Q: What does r2SCAN+D3(BJ)-ATM give for AuIn in P6<sub>3</sub>/mmc?
A: The density of electronic states g(E) within roughly 0.4 eV on either side of the Fermi level is 0.395 states/eV per atom.

Q: What does LDA give for BaPdAgSb<sub>2</sub> in P4/nmm?
A: The density of electronic states g(E) within roughly 0.4 eV on either side of the Fermi level is 0.360 states/eV per atom.

Task: estimate the GGA-PBEsol result for TiWCoAg in Pm.
Answer: density of electronic states g(E) within roughly 0.4 eV on either side of the Fermi level 0.769 states/eV per atom and maximum phonon frequency at Γ (simulation cell) 316.6 1/cm

Task: estimate the MS-PBEl result for Mg<sub>2</sub>YLuAu<sub>4</sub>Zn<sub>4</sub> in P2/c ((2,2) superlattice).
Answer: density of electronic states g(E) within roughly 0.4 eV on either side of the Fermi level 0.418 states/eV per atom

Task: estimate the HISS result for HfZrFeNi in Amm2.
Answer: density of electronic states g(E) within roughly 0.4 eV on either side of the Fermi level 0.535 states/eV per atom

Task: estimate the r²SCAN result for Ba<sub>2</sub>CuZn<sub>4</sub>Ge<sub>3</sub> in P-4m2.
Answer: density of electronic states g(E) within roughly 0.4 eV on either side of the Fermi level 0.333 states/eV per atom

Task: estimate the optB88-vdW result for LiPdCu<sub>6</sub> in P4/nmm ((2,2) superlattice).
Answer: density of electronic states g(E) within roughly 0.4 eV on either side of the Fermi level 0.317 states/eV per atom

Q: What does GGA-PBEsol give for CsKGa2Pb2 in P4mm?
A: The density of electronic states g(E) within roughly 0.4 eV on either side of the Fermi level is 0.332 states/eV per atom.